First-principles data

compound & symmetry & method & remark & ΔE$_{mix}$ vs. C2/c SrAlNbO$_5$ and C2/c BaAlNbO$_5$ [meV atom⁻¹] \\
\hline
BaSrAl2Nb2O10 & C2 & ωB97X & doubtful: it includes the strain energy of another functional's geometry & -0.677 \\